1. ScF3(100) at its fivefold site, top Sc atom (originally bonded to 5 F), 1.62 nm² cell: r2SCAN+rVV10 Sc Bader charge 2.27 e, smallest bond length linking the scandium atom to the surface 1.92 Å